First-principles data

Compound  Space group  System  Theory  Remark  Result
cobalt monosilicide  P2<sub>1</sub>3, no. 198  randomly distributed substitutional P on Si sites, Si-site fraction 24%, overall site fraction 12.0/100  GGA-PBEsol  -  density 6.93 g/cm³; volume change from the perfect crystal with as many sites (uncertain by 0.5 points or more) -0.4 %
titanium disilicide  Fddd, no. 70  randomly distributed substitutional P on Si sites, Si-site fraction 4%, overall site fraction 2.9/100  GGA-PBEsol  -  density 4.20 g/cm³; volume change from the perfect crystal with as many sites (uncertain by 0.5 points or more) -0.3 %
ditantalum nitride  P-3m1, no. 164  randomly distributed substitutional W on Ta sites, Ta-site fraction 18%, overall site fraction 12.1/100  GGA-PBEsol  a cell changed shape, which a film might not allow  density 16.2 g/cm³; volume change from the perfect crystal with as many sites (uncertain by 0.5 points or more) -2.5 %
polar o-HfO<sub>2</sub> co-doped on the cation sublattice with Y (6.25%) and Nb (6.25%)  -  (001) growth plane, 0% biaxial strain, disorder represented by a single quasi-random Hf<sub>28</sub>Y<sub>2</sub>Nb<sub>2</sub>O<sub>64</sub> supercell  r2SCAN+rVV10  -  density 9.944 g/cm³; effective polar phonon frequency 305 cm-1
solid Mg(C8H21N2Si)2 (C8H21N2Si has SMILES CN(C)CCC[N-][Si](C)(C)C)  -  molecular crystal, SG P-1, 4 f.u./primitive cell  rev-vdW-DF2  -  density 1.057 g/cm³
(Ca, Nb)-codoped t-HfO<sub>2</sub> (P42/nmc) with dopants on 3.12% and 6.25% of cation sites, respectively  -  zero stress, one Hf<sub>29</sub>Nb<sub>2</sub>CaO<sub>64</sub> special quasirandom structure (SQS)  r2SCAN+rVV10  the tetragonal cell is distorted, and is tetragonal only on average  density 10.071 g/cm³; effective polar phonon frequency 262 cm-1
t-Hf<sub>0.5</sub>Zr<sub>0.5</sub>O<sub>2</sub> (space group P42/nmc) with uncompensated vacancies on 1.56% of the O sublattice  -  Hf<sub>16</sub>Zr<sub>16</sub>O<sub>63</sub> SQS supercell, one configuration, matched to the polar phase's (111) plane at -2% biaxial strain, own lowest-energy orientation  r2SCAN+rVV10  the tetragonal cell is distorted, and is tetragonal only on average  density 8.106 g/cm³; effective polar phonon frequency 298 cm-1
nickel disilicide  Fm-3m, no. 225  randomly distributed N interstitials, c = 5.8/100 per lattice site  GGA-PBEsol  not fully relaxed  density 4.76 g/cm³; volume change from the perfect crystal with as many sites (uncertain by 0.5 points or more) 4.5 %
Ti(C<sub>5</sub>H<sub>5</sub>)<sub>2</sub>Cl<sub>2</sub> in the solid state  -  molecular crystal, space group P-1, Z = 4 in the primitive cell, hypothetical structure based on the Zr analogue  rev-vdW-DF2  -  density 1.669 g/cm³; lowest optical phonon wavenumber at Γ 22 cm-1
Al<sub>3</sub>Lu  Pm-3m, no. 221  randomly distributed substitutional Lu on Al sites, Al-site fraction 8%, overall site fraction 5.8/100  GGA-PBEsol  -  density 6.36 g/cm³; volume change from the perfect crystal with as many sites (uncertain by 0.5 points or more) 4.8 %
Al-doped monoclinic HfO<sub>2</sub> (P21/c) with Al on 18.8% of cation sites and charge-compensating vacancies on 4.69% of O sites  -  zero stress, one Hf<sub>26</sub>Al<sub>6</sub>O<sub>61</sub> special quasirandom structure (SQS)  r2SCAN+rVV10  -  density 9.024 g/cm³; effective polar phonon frequency 346 cm-1
wurtzite Al<sub>0.75</sub>Sc<sub>0.25</sub>N with 4.17% Gd on the cation sublattice  -  zero stress, one Al<sub>34</sub>Sc<sub>12</sub>Gd<sub>2</sub>N<sub>48</sub> special quasirandom structure (SQS)  r2SCAN+rVV10  -  density 3.672 g/cm³; effective polar phonon frequency (perpendicular to c) 607 cm-1; effective polar phonon frequency (along c) 498 cm-1
monoclinic (P21/c) HfO2 with Ti on 6.25% of the cation sites  -  clamped to the polar phase's (001) plane at -3% biaxial strain, in its own lowest orientation, one quasi-random Hf30Ti2O64 cell  r2SCAN+rVV10  -  density 10.297 g/cm³; effective polar phonon frequency 366 cm-1
polar Pca2₁ phase of Hf<sub>0.5</sub>Zr<sub>0.5</sub>O<sub>2</sub> with 3.12 cat.% Zn and compensating vacancies on 1.56% of O sites  -  zero stress, one Zr<sub>16</sub>Hf<sub>15</sub>ZnO<sub>63</sub> special quasirandom structure (SQS)  r2SCAN+rVV10  -  density 8.065 g/cm³; effective polar phonon frequency 305 cm-1
t-ZrO<sub>2</sub> (space group P42/nmc) with uncompensated vacancies on 3.12% of the O sublattice  -  constrained to polar-phase (001) (ε<sub>biaxial</sub> = -2%), own most stable orientation, Zr<sub>32</sub>O<sub>62</sub> per cell  r2SCAN+rVV10  -  density 6.196 g/cm³; effective polar phonon frequency 241 cm-1
monoclinic (P21/c) ZrO2 with La on 12.5% of the cation sites, Ti on 6.25% of the cation sites and compensating vacancies on 3.12% of the O sites  -  stress-free, one quasi-random Zr26La4Ti2O62 cell  r2SCAN+rVV10  -  density 5.797 g/cm³; effective polar phonon frequency 309 cm-1